Crystal & System & Theory & Remark & 2D density of Zr(film)···W(electrode) close contacts [per nm²] & Shortest Zr(film)–W(electrode) distance [angstrom] & Average Zr–W contact length (Zr in the film, W in the electrode) [angstrom] \\
\hline
short-circuited W(110)/ZrO2(001)/W(110) capacitor with a polar Pca2_1 film & 8 cation planes thick, bcc W strained to fit the film, abrupt single-domain model, polarization counted from cubic fluorite, with 1/2 O removed and 1/2 N added for each outermost cation at its top interface, polarized away from the top interface, at the interface that the polarization points away from & r2SCAN+rVV10 & not checked against measurements & 30.0 & 2.92 & 3.53 \\